Computed values

We ran HSE06 ΔSCF on r²SCAN geometries on the (Cl_O + Sc_Zr) complex in baddeleyite (ZrO₂) (charge +2, on the O site with 3 Zr at 2.05 to 2.16 Å, atom: O with 1 Cl at 1.73 Å, 2 Zr at 2.20 to 2.39 Å and 1 Sc at 2.34 Å, 1.7 Å from the defect) (remark: such values missed their lab check) and found that its O 1s core-level shift relative to the same site in the perfect crystal is 2.42 eV and its O 1s core-level binding energy shift relative to the average over O sites in the perfect crystal is 2.17 eV.
We ran r²SCAN ΔSCF on r²SCAN+rVV10 geometries on an N atom (bonded to 2 C and Al; accepting an H bond from O) of intact adsorbed Al(NMe2)3 on non-crystalline HfO₂ carrying 6.7 OH per nm² of surface (adsorbate coverage of 0.84 per nm²) (remark: not checked against measurements; one small patch, and a learned potential made the glass; at best metastable, as a reacted form is lower) and found that its N 1s BE shift referenced to N with 2 C and one Al as bonded neighbours in Al(NMe2)3 vapour is -0.58 eV, its initial-state part of the N 1s shift (relative to N bonded to 2 C and Al in gaseous Al(NMe2)3) is 0.41 eV and its final-state (screening) part of the N 1s shift (relative to N bonded to 2 C and Al in gaseous Al(NMe2)3) is -0.99 eV.
We ran HSE06-D3(BJ)//r²SCAN+rVV10 on the etch step *GaF + *N + HF(g) + HF(g) → *GaF-F + *N-H + HF(g) (HF splitting its H-F bond over GaF and N, with a second HF as the proton's relay) on GaN(10-10), with one F on each top Ga and one H on each top N (0.99 nm² cell) (remark: not checked against measurements) and found that its co-adsorption energy of the two reactant molecules (negative if bound) is -0.96 eV, its ΣE(isolated products) − ΣE(isolated reactants) is 0.41 eV, its energy change on forming the adsorbed products from the separated reactants is 0.20 eV and its desorption energy E_des of the volatile product is 0.22 eV.
We ran hybrid DFT (HSE06) on the (C_Si + S_O) complex in α-quartz SiO₂ (lowest formation energy configuration for each q) (remark: the supercell may bias an open shell's anisotropy; not checked against measurements) and found that its min eig(Pij), elastic dipole tensor, q = +1, EF − E_VBM = 0 (positive for expansion) is -9.6 eV, its elastic dipole tensor, middle principal component, q = +1, EF at VBM, positive if the defect expands the lattice is -6.4 eV and its maximum eigenvalue of the elastic dipole tensor Pij for q = +1 and EF = E_VBM (positive = expansive) is 12.4 eV.
When interstitial hydrogen near the interface between amorphous Al₂O₃ and bixbyite In₂O₃(001) (depth 2.1 Å in bixbyite In₂O₃ (from interface 1), 1 O neighbours at q = +1, 1 In neighbours at q = -1) is calculated with DFT (r2SCAN) (remark: one site in one model; not converged with the cell's size; its depth differs with its charge; the same calculation in HSE06 missed its lab check), the effective U for charge state 0 is -2.91 eV.
We ran HISS on the (Zn_Si + Oᵢ) complex in diamond cubic Si (μ_tot(q = -1) = 1 μB, μ_tot(q = -2) = 0 μB) (remark: the pair isn't bound at some charges; one vibration describes it poorly; such barriers missed their lab check, and real ones can be far lower) and found that its classical electron-capture energy barrier from the crossing of the configuration-coordinate curves, initial charge -1 is 0.03 eV, its Marcus activation energy for electron capture by the defect in charge state -1 is 0.01 eV and its Marcus-theory energy barrier to hole capture, initial charge -2 is 0.48 eV.
When Al on Ga's site next to a vacancy of Ga in InGaZnO4 (P2/m) (with its cations ordered, net spin 0 μB at charge -1 and 1 μB at charge -2, in a metastable form at charge -1) is calculated with hybrid DFT (HSE06) (remark: one charge is never the lowest (negative U); a lower electronic state was found), the configuration coordinate displacement ΔQ for the -1/-2 transition is 1.68 amu^½ Å and the maximum displacement of any atom between the q = -1 and q = -2 geometries is 0.10 angstrom.
When a Zn atom (with a share of the trapped electrons; neighbours O at 1.88 and 2.01 Å; nearest metal Ga at 2.34 Å; 1.53 Å from the defect) at an O vacancy (charge 0; the missing O was bonded to 2 Ga and 1 Zn; nearest metals Zn at 1.5 Å, Ga at 1.9 Å, Ga at 2.4 Å, Ga at 2.9 Å and Zn at 3.2 Å) in Ga-Zn-O in the amorphous phase (Ga:Zn at. ratio 1:2) is calculated with HSE06 ΔSCF on r²SCAN geometries (remark: not checked against measurements; a learned potential made the glass; includes a lasting rearrangement of the glass), the Zn 2p core-level shift (CLS) from the mean Zn binding energy in the pristine film is 0.16 eV.
We ran harmonic transition-state theory on optB88-vdW//rev-vdW-DF2 on the reaction SiH4* → SiH3* + H* on Si-terminated NbSi2(10-12) precovered with 7.8 CH3O per nm² (1.53 nm² cell) (remark: the same calculation in rev-vdW-DF2 missed its lab check on clean surfaces' barriers; the surface itself rearranges; the layer rearranges into a higher form than its reference, and a lower one may exist; no saddle was found on the path) and found that its log10 kb (s⁻¹ per site, unit coverages) at 300 °C is 9.5 and its log10 of the reactive sticking coefficient at 300 °C, neglecting site blocking by the layer is -8.1.
When a RuAl bicrystal (CsCl structure type) with Al atoms replaced by Mn at its Σ9 (221)[11̄0] symmetric tilt boundary (number of solute atoms per unit GB area = 1.25 nm⁻²) is calculated with r²SCAN + Landauer transport (remark: this method missed its lab check on pure metals' clean boundaries; the solute hardly binds there; the solute's site lies off the boundary plane; what a magnetic solute adds depends strongly on the functional; may not be converged), the segregation-induced change in GB specific resistance is 0.108 fΩ m², the area-specific resistance is 0.958 fΩ m², the average reflection probability R is 56.9 % and the Landauer conductance per unit cross-sectional area is 0.5938 ×10¹⁵ S/m².
We ran DFT (r2SCAN) on an O atom (neighbours Ga at 1.92 Å (which has 5 O), Zn at 1.96 Å (4 O), In at 2.09 Å (4 O); 2.94 Å from the defect) at an O vacancy with one H 3.5 Å away (charge 0; as H on metal; the missing O was bonded to 3 In; the metals nearest to the vacant site are In at 2.0 Å, In at 2.3 Å, In at 2.5 Å, In at 2.8 Å and Zn at 3.4 Å) in amorphous In-Ga-Zn-O (In:Ga:Zn = 5:1:6) (remark: not checked against measurements; a learned potential made the glass; it may ionize in a larger cell; this form is never the stable one in HSE06) and found that its ¹⁷O a_iso is -30.9 MHz, its smallest-magnitude ¹⁷O A-tensor principal component is -21.7 MHz, its ¹⁷O hyperfine coupling Ayy (intermediate-magnitude principal value) is -22.2 MHz and its oxygen-17 principal hyperfine parameter A of largest magnitude is -48.8 MHz.
We ran r²SCAN molecular dynamics on the recoil ejection of NH from the surface of AlN(10-10), with one OH on each top Al and one H on each top N (kick along the outward normal to the group NH as a whole, which has 3 N-Al bonds to the surface and whose N lies 2.25 Å below the highest atom, 0.93 nm² cell at 0 K, one trajectory after a recoil of 10.84 eV) and found that its maximum slab-atom displacement d_max as the NH clears the surface is 1.47 angstrom.
We ran rev-vdW-DF2 on AlH(CH₃)₂* dissociation to AlH(CH₃)* + CH₃* on the Al termination of θ-CuAl₂(001) at a precoverage of 9.6 Cl atoms nm⁻² (slab area 1.46 × 10⁻¹⁴ cm² per cell) (remark: this method missed its lab check on clean surfaces' barriers; the layer has a lower arrangement that the search missed; the barrier may be too high, as the path starts above the reactants' lowest state; the surface itself rearranges; the layer rearranges into a higher form than its reference, and a lower one may exist; may include a further rebuilding of the surface; it binds differently on the clean surface) and found that its change in transition-state energy from the clean surface, with both energies relative to the gas is 1.16 eV.
We ran LAK on r²SCAN geometries on an O atom (bonded to 3 In and 1 Zn; 3.23 Å from the defect) at an O vacancy holding one H (charge +1; as H on metal; the missing O was bonded to 1 In and 3 Zn; nearest metals Zn at 1.8 Å, Zn at 2.0 Å, In at 2.4 Å, Zn at 2.5 Å and Zn at 3.0 Å) in In-Zn-O in the amorphous phase (In:Zn at. ratio 1:3) (remark: such values missed their lab check; a learned potential made the glass; the sign means little, as η is near 1) and found that its C_Q(¹⁷O) is -1.75 MHz.
When S bound to the Ta vacancy in TaC (Fm3̄m, #225) (S in V_Ta (5 Ta, 6 C nearby), displaced host C, solution energy with vacancy formation, S from H₂S, H₂ released, μ_Ta = elemental Ta) is calculated with RPBE on rescaled r²SCAN geometries (remark: not checked against measurements), the solution energy without ZPE correction is 6.39 eV and the ΔE_sol (with r2SCAN ZPE correction) is 6.32 eV.
When Ni(CH₃N(CH₃)CH₂C(CH₃)O)/NiAl(100) (Al-terminated) is calculated with rev-vdW-DF2, the d(Ni_ads–Al_surf), shortest is 2.33 angstrom, the nearest-neighbour distance from adsorbate Ni to surface Ni is 2.60 angstrom, the d(C_ads–Al_surf), shortest is 2.15 angstrom, the d(O_ads–Al_surf), shortest is 1.77 angstrom, the largest C-C bond length inside the adsorbate is 1.54 angstrom and the C-O bond length of the adsorbed species is 1.44 angstrom.
When Re on Hf's site in 1T-HfS2 (P-3m1) is calculated with r²SCAN+rVV10, the d_min(Re–S), q = -1 is 2.46 angstrom, the off-center displacement of Re (charge state -1) is 0.06 angstrom, the d_min(Re–S), q = -2 is 2.43 angstrom and the off-center displacement of Re (charge state -2) is 0.25 angstrom.
When a short-circuited Ru(0001)/ZrO₂(111)/Ru(0001) capacitor with a polar Pca2_1 film (6 cation planes thick, hcp Ru strained to fit the film, abrupt single-domain model, polarization counted from cubic fluorite, with 1/2 F added for each outermost cation at its top interface, polarized toward the top interface) is calculated with r²SCAN+rVV10 (remark: not checked against measurements; rough, as the potential in the film isn't linear; the film became distorted at an interface), the electron barrier shift ΔΦe at the upper interface (nonstoichiometric minus stoichiometric) is 0.10 eV.
When interstitial Mg in zinc-blende AlAs (F-43m) (in the lowest form on its migration path) is calculated with hybrid DFT (HSE06) (remark: not checked against measurements), the isotropic elastic dipole in charge state +2 with the Fermi level at the VBM (positive for lattice expansion) is 7.6 eV.
When the (Ga_Al + Oᵢ) complex in α-Al₂O₃ (charge -1, spin 1/2, about C1 symmetry, nucleus: Ga with 6 O at 1.90 to 2.15 Å, part of the defect, 4.08 Å from the atom with the most spin) is calculated with PBEsol on HSE06 geometries (remark: this charge is never the stable one), the ⁶⁹Ga quadrupole coupling constant is 22.5 MHz and the ∫(ρ↑ − ρ↓) dV over the atom's Voronoi cell is 0.007 electrons.
When an In atom (bonded to 6 O; to 5 O without the defect; 2.97 Å from the defect) at interstitial H (charge +1; as a hydroxyl; nearest metals Ga at 2.7 Å, Ga at 2.7 Å, In at 2.8 Å, In at 2.8 Å and In at 3.0 Å) in amorphous In-Ga-Zn-O (In:Ga:Zn = 4:1:1) is calculated with DFT (r2SCAN) (remark: not checked against measurements; a learned potential made the glass; without the cell's charged background, about 0.2 eV higher per unit of positive charge; with the core hole its sign may differ), the In 1s binding energy shift in the initial-state approximation, relative to the In mean in the pristine film is -0.04 eV and the In 1s binding energy shift in the initial-state approximation, relative to the same atom without the defect is 0.37 eV.
When on-surface decomposition of Al(N(CH₃)₂)3Cl* to Al(N(CH₃)₂)3* and Cl* on D0₂₃ ZrAl₃(110) with Al termination is calculated with RPBE//rev-vdW-DF2, the ETS − EIS, with the adsorbed reactant as initial state is 0.46 eV.
When the point defect Arᵢ in bixbyite La₂O₃ is calculated with DFT (r2SCAN) (remark: the spin is unsure; a lower state may be missing), the unpaired-electron count n_unp at a net charge of 0 is 0.0, the unpaired-electron count n_unp at a net charge of -1 is 1 and the m_loc(Ar), q = -1, PAW-sphere projection is 0.00 μB.
When the point defect Cl_O in corundum-type Ga₂O₃ (direction-averaged, q = +1, n_def = 1e20 cm⁻³, carrier-phonon scattering not included) is calculated with r²SCAN + T-matrix and Boltzmann transport (remark: this method missed its lab check on dopants that give free carriers; the defect's scattering is probably a little low), the lattice thermal conductivity κL at 300 K including only the force-constant perturbation of the defect is 14.9 W/m·K.
We ran r²SCAN ΔSCF on r²SCAN+rVV10 geometries on an N atom (in C6H18HfN3; bonded to 2 C and Hf; accepting an H bond from N; one of 3 alike) of the adsorbed product of the step N-H* + Hf(NMe2)4 → N-Hf(NMe2)3* + HNMe2 on θ-TaN(0001), with a full layer of NH in the places of the next N (coverage 1.12 per nm²) (remark: its lab check passed, but had no case like this; an idealized termination; the program warned about the relaxation's electronic state; the slab is probably too thin, so it may be 0.4 eV off; the product may have lower forms) and found that its BE(N 1s) relative to the Fermi edge with single-line experimental calibration is 397.43 eV, its N 1s binding energy shift relative to the substrate peak is -0.47 eV, its N 1s XPS shift due to initial-state effects, measured from the substrate's own peak is -1.72 eV and its screening component of the substrate-referenced nitrogen 1s binding-energy shift is 1.25 eV.
We ran HSE06 on r²SCAN geometries on an extra Mn atom in porous organosilicate dielectric (SiCOH) with 2 CH3 : 3 Si (q = 0, mean over supercells) (remark: not checked against measurements; the glass is a bond-switching model) and found that its Em (10 Å, from lowest-energy site) is 2.09 eV.
We ran DFT (r2SCAN) on the point defect Ir_Ta in Ta (P4₂/mnm, #136) (lowest-energy inequivalent site) (remark: not checked against measurements) and found that its dissolution energy of Ir, referenced to bulk Ir is -2.07 eV.
When aqueous Ge–N bond cleavage by HF and H₃O⁺ in the GeF₃-NH₂ cluster model of an oxidized germanium nitride surface (extra explicit H2O: 3, etchant: 1 mol/L, preassociated, mechanism: associative) is calculated with r²SCAN-D4/SMD//B3LYP-D4 (remark: this method missed its lab check), the reactant-complex free energy at 25 °C, referenced to the free reactants is 23.6 kJ/mol, the ΔG‡(TS1) vs. separated reactants (Ge–F formation + H transfer, 25 °C) is 30.6 kJ/mol, the free energy of intermediate 1 (adduct) at 25 °C with respect to the separated reactants is -15.2 kJ/mol, the free energy of intermediate 2 (an adduct) with respect to the isolated reactants at 25 °C is -54.7 kJ/mol, the third transition-state free energy at 25 °C for germanium–oxygen bond formation with hydrogen transfer, referenced to infinitely separated reactants is -48.4 kJ/mol and the Gibbs free energy of the third intermediate (adduct) relative to the separated reactants at 25 °C is -97.5 kJ/mol.
When one additional He atom incorporated in an amorphous Ta₃₆Si₁₄N₅₀ matrix (averaged over cells, excluding ZPE) is calculated with RPBE on rescaled r²SCAN geometries (remark: not checked against measurements; a cell of the glass isn't fully settled; the glass itself settled at a site, which makes this unsure; a most stable site has a host atom moved to another place, and a lower one may have been missed; a learned potential made the glass), the ΔE_sol,min per atom (He gas reference) is 0.85 eV.
We ran r²SCAN+rVV10 on the band of the Si-H stretch of SiH bonded to three Si (one mode per cell) at the reacting site after the step AsH3(g) → AsH2* + H* (at the two atoms of one dimer (bare Si and bare Si)) on clean Si₀.₇₅Ge₀.₂₅(001)(2×1) (computational cell 2.4 nm² in area) (remark: the product may have lower forms) and found that its average interatomic distance in the bonds that stretch is 1.492 angstrom and its Cartesian interatomic force constant along the bond is 16.2 eV/Å².
When an In atom (bonded to 5 O at 2.08 to 2.21 Å) in amorphous In-Ga-Zn-O (In:Ga:Zn = 10:1:1) (quenched structure 7, no defects) is calculated with r²SCAN with semicore states (remark: such values missed their lab check, which had only other elements; a learned potential made the glass), the ¹¹⁵In quadrupolar coupling constant C_Q is -202 MHz.
When the gas-phase dissociation CF3CHFCF3 → i-C3F7 + H (parent molecule: 1,1,1,2,3,3,3-heptafluoropropane) is calculated with CCSD(T)//ωB97X-D3(BJ) (remark: not checked against measurements), the 0 K bond dissociation energy is 4.39 eV.